First-principles data

We ran r²SCAN on Pb2SeTe in P4/mmm (P = 1.5 GPa) and found that its isotropic shear modulus μ (Hill approximation) is 29.20 GPa, its modulus of elasticity (Hill average) is 73.94 GPa, its C11 is 90.83 GPa, its C12 is 57.12 GPa and its C13 is 10.16 GPa.